DFT results

Crystal, Symmetry, Case, Functional, Remark, Result, experiment
NbP, I4_1md, "(110) face, 3.5-Å-thick slab", DFT-PBE, -, surface energy 2.09 J m-2, -
RbNiCl3, P63/mmc, "neutral Ni vacancy, 30-atom cell", HSE03, -, calculated widest band gap in the vicinity of the Fermi level 2.894 eV; calculated gap between the highest occupied and lowest unoccupied levels 0.096 eV; net spin magnetisation per cell 8 μB; max. atomic spin moment m_s 1.624 μB, -
GaNO4, I-4, "(100) surface, 9.1 Å film", DFT (LDA), -, IP 7.99 eV, -
Co3Ti3SiGe2, P-6, -, MACE-MPA-0 (machine-learned potential), -, formation energy -0.66 eV per atom, -
Al2GaInSb4, Cm, -, DFT-PBEsol, without LO-TO splitting, ω_max(Γ) 312 1/cm, -
Al3Ni2Rh, C2/m, "(001) face, 6.2-Å-thick slab", DFT-PBEsol, -, mean nearest-neighbor separation 2.463 Å; film thickness t from the outermost nuclear positions 4.292 Å; minimum atomic pair distance r_min 2.388 Å, -
RbAsF6, R-3, -, DFT-PBEsol, -, atomic volume 15.5 A^3/atom, -
CrTe, Fm-3m, "(001) face, 11.4-Å-thick slab", r2SCAN+rVV10, -, calculated energy gap 0.00 eV, "bulk CrTe (B8_1 (NiAs type), P63/mmc): band gap 0 eV (metallic, no gap)"
Co, I4/mmm, "neutral hydrogen interstitial (H_{i}), +2.4% biaxial (001) strain, 27-atom supercell, elemental reference states", DFT-PBE, -, defect formation enthalpy ΔH_f 0.15 eV, -
Sc2YN3, I4/mmm, "lead-for-scandium substitution (Pb_{Sc}), 1 out of 10", DFT-PBEsol, doubtful, mean density of states in a window of roughly ±0.4 eV centred on E_F 0.117 states/eV per atom, -
HfS3, -, two-dimensional (2D) nanosheet, RPBE, -, IP 5.91 eV, -
dhcp La, -, "(0001) face, 21.2-Å-thick slab", DFT-PBE, -, workfunction 3.16 eV, "La (A3 (hexagonal), P63/mmc): work function 3.3 eV (thermionic emission)"
monoclinic ZrO2, P21/c, "(010) surface, 5.2 Å film", DFT-PBEsol, -, electron affinity χ 1.56 eV, ZrO2 (phase not stated): electron affinity 2.4 eV
Zr2HfN3, I4/mmm, "(001) face, 13.7-Å-thick slab", rev-vdW-DF2, -, workfunction 2.33 eV, -
Mn2SrP2, P-3m1, -, MACE-MPA-0 (machine-learned potential), -, atomic volume 18.3 A^3/atom, -
RuS2, Pnnm, "(001) face, 3.6-Å-thick slab", DFT-PBE, -, surface energy 0.90 J m-2, -
LiO4Cl, Cmcm, -, DFT-PBE, -, mean electronic dielectric constant ε_∞ 2.284; mean long-wavelength refractive index 1.511, -
BN, -, "oxygen-for-nitrogen substitution (O_{N}) in a sheet, 1 out of 16", DFT-r2SCAN, -, workfunction 1.06 eV, -
3R-MoTe2, R3m, "two-dimensional (2D) nanosheet, 3-layer stack", DFT (LDA), -, cleaving energy 0.22 J m-2, -
FeLiAs, P4/nmm, "germanium-for-arsenic substitution (Ge_{As}), 1 out of 8", DFT-PBEsol, doubtful, substitutional energy 0.80 eV, -
In2SeS, P-6m2, "I substituting for Se, 1 in 8", PBE+D3(BJ), "doubtful: the moment doesn't fit the electron count, so bands are partly filled on this k-mesh", net spin magnetisation per cell 0.776 μB; max. atomic spin moment m_s 0.061 μB, -
NiRuGe2, Pmn2_1, "iridium-for-ruthenium substitution (Ir_{Ru}), 1 out of 8", DFT-r2SCAN, -, substitutional energy 0.02 eV, -
TlBiSe2, R-3m, "neutral Bi-on-Tl antisite, under +1.2% of biaxial strain in the (0001) plane (on the ordered crystal's own axes), 28-atom cell", DFT-HSE06, doubtful, net spin magnetisation per cell 0.000 μB, -
Ni2SiGe, Pmc2_1, -, MACE-MPA-0 (machine-learned potential), -, atomic volume 12.9 A^3/atom, -